We ran SevenNet-0 (machine-learned potential) on ZrNbW2C2 (Pm) (remark: without LO-TO splitting) and found that its highest-frequency Γ mode without LO–TO splitting is 628 cm-1.
We ran DFT (PBEsol) on B2 La1 N1 Rh2 (I4/mmm, No. 139) (remark: without LO-TO splitting) and found that its highest-frequency Γ mode without LO–TO splitting is 1159 cm-1.
When PdPt3Te4 (C2/m) is calculated with PET-MAD-S 1.6 (machine-learned potential) (remark: without LO-TO splitting), the highest-frequency Γ mode without LO–TO splitting is 159 cm-1.
We ran DFT (PBEsol) on magnesium mercury zinc telluride (MgHg$_2$ZnTe$_4$) (P3m1, No. 156) (sheared by +2.25% between the [11-20] and [0001] axes) (remark: without LO-TO splitting) and found that its highest-frequency Γ mode without LO–TO splitting is 260 cm-1.
We ran rVV10 on Ti2CCl2 (P-3m1) (remark: without LO-TO splitting) and found that its highest-frequency Γ mode without LO–TO splitting is 583 cm-1.
We ran r2SCAN meta-GGA on B1 La1 N2 (R-3m, No. 166) ((10-10) plane strained biaxially by -1.5%) (remark: without LO-TO splitting) and found that its highest-frequency Γ mode without LO–TO splitting is 1726 cm-1.
We ran PET-MAD-S 1.6 (machine-learned potential) on As2 O6 Ra1 (P-31m, No. 162) (remark: without LO-TO splitting) and found that its highest-frequency Γ mode without LO–TO splitting is 712 cm-1.
When Sb2O2Se (I4/mmm) is calculated with BEEF-vdW (remark: without LO-TO splitting), the highest-frequency Γ mode without LO–TO splitting is 397 cm-1.
We ran DFT (PBEsol) on AgInSnTe4 (I-4) (remark: without LO-TO splitting) and found that its highest-frequency Γ mode without LO–TO splitting is 185 cm-1.
When intermetallic MnCo$_2$Sn (Fm-3m, No. 225) ((001) plane strained biaxially by -1.5%) is calculated with HSE06 hybrid DFT (remark: doubtful; without LO-TO splitting), the highest-frequency Γ mode without LO–TO splitting is 231 cm-1.
When MgAl2SnO6 (R3) (+1% biaxial strain in the (0001) plane) is calculated with r2SCAN meta-GGA (remark: without LO-TO splitting), the highest-frequency Γ mode without LO–TO splitting is 699 cm-1.
When Hf1 S2 Se2 Zr1 (Cm, No. 8) (ε_[010] = +1%, uniaxial) is calculated with rVV10 (remark: without LO-TO splitting), the highest-frequency Γ mode without LO–TO splitting is 290 cm-1.
When Ca1 In2 La4 N2 Sr1 (I4/mmm, No. 139) (ε_[110] = +1.2%, uniaxial) is calculated with CHGNet 0.3.0 (machine-learned potential) (remark: without LO-TO splitting), the highest-frequency Γ mode without LO–TO splitting is 212 cm-1.
We ran DFT (PBEsol) on magnesium tin selenide (MgSnSe$_2$) (P-3m1, No. 164) (remark: without LO-TO splitting) and found that its highest-frequency Γ mode without LO–TO splitting is 252 cm-1.
We ran DFT (PBEsol) on BaCaAs2 (P-6m2) (remark: without LO-TO splitting) and found that its highest-frequency Γ mode without LO–TO splitting is 222 cm-1.
We ran vdW-DF3-opt1 on iron silicide (FeSi$_2$) (P4/mmm, No. 123) (ε_[001] = +2%, uniaxial) (remark: without LO-TO splitting) and found that its highest-frequency Γ mode without LO–TO splitting is 511 cm-1.
When Al4 As3 Sb1 (R3m, No. 160) (in the Ga$_4$As$_3$Sb lattice) is calculated with GFN1-xTB (tight binding) (remark: without LO-TO splitting), the highest-frequency Γ mode without LO–TO splitting is 330 cm-1.
When rhombohedral CdSnO$_3$ is calculated with r2SCAN meta-GGA (remark: without LO-TO splitting), the highest-frequency Γ mode without LO–TO splitting is 623 cm-1.
When Ge1 In1 Te2 (R-3m, No. 166) (ε_[1-100] = -0.5%, uniaxial) is calculated with PET-OMat-S (machine-learned potential) (remark: without LO-TO splitting), the highest-frequency Γ mode without LO–TO splitting is 154 cm-1.
When strontium cobalt oxide (Sr$_3$CoO$_6$) (C2/m, No. 12) (in the Ba$_3$CoO$_6$ lattice) is calculated with DFT (PBEsol) (remark: without LO-TO splitting), the highest-frequency Γ mode without LO–TO splitting is 601 cm-1.
We ran DFT (PBEsol) on kesterite-type CZGeS (remark: without LO-TO splitting) and found that its highest-frequency Γ mode without LO–TO splitting is 363 cm-1.
When α-TiPd (sheared by +2.25% between the [001] and [100] axes) is calculated with HSE06 hybrid DFT (remark: without LO-TO splitting), the highest-frequency Γ mode without LO–TO splitting is 247 cm-1.
When Br1 Ge1 I1 (C2/m, No. 12) is calculated with rVV10 (remark: without LO-TO splitting), the highest-frequency Γ mode without LO–TO splitting is 172 cm-1.
When As2 Ga1 In4 P3 (R3m, No. 160) is calculated with DFT (PBEsol) (remark: without LO-TO splitting), the highest-frequency Γ mode without LO–TO splitting is 326 cm-1.
When indium aluminum nitride (InAl$_2$N$_3$) (I-4m2, No. 119) ((001) plane strained biaxially by -0.5%) is calculated with DFT (PBEsol) (remark: without LO-TO splitting), the highest-frequency Γ mode without LO–TO splitting is 723 cm-1.
When C40 TaGe$_2$ (P6$_4$22, No. 181) is calculated with PET-MAD-S 1.6 (machine-learned potential) (remark: without LO-TO splitting), the highest-frequency Γ mode without LO–TO splitting is 240 cm-1.
We ran DFT (PBEsol) on calcium barium telluride (Ca$_4$BaTe$_5$) (I4/mmm, No. 139) (in the Ca$_4$PbTe$_5$ lattice) (remark: without LO-TO splitting) and found that its highest-frequency Γ mode without LO–TO splitting is 203 cm-1.
We ran DFT (PBEsol) on Cs1 F6 Na1 Se1 (P312, No. 149) ((0001) plane strained biaxially by -1%) (remark: without LO-TO splitting) and found that its highest-frequency Γ mode without LO–TO splitting is 520 cm-1.
We ran PET-OMat-S (machine-learned potential) on intermetallic Cu$_3$Ti (Fm-3m, No. 225) (remark: without LO-TO splitting) and found that its highest-frequency Γ mode without LO–TO splitting is 264 cm-1.
When intermetallic PtAuAg$_2$ (P4mm, No. 99) is calculated with MACE-MPA-0 (machine-learned potential) (remark: without LO-TO splitting), the highest-frequency Γ mode without LO–TO splitting is 148 cm-1.
We ran rVV10 on alpha-Bi$_2$SeO$_5$ (+4.5% equibiaxial strain in (001), other strain components zero) (remark: without LO-TO splitting) and found that its highest-frequency Γ mode without LO–TO splitting is 737 cm-1.
We ran PET-MAD-S 1.6 (machine-learned potential) on hexagonal close-packed Ru (ε_[1-100] = -2%, uniaxial) (remark: without LO-TO splitting) and found that its highest-frequency Γ mode without LO–TO splitting is 225 cm-1.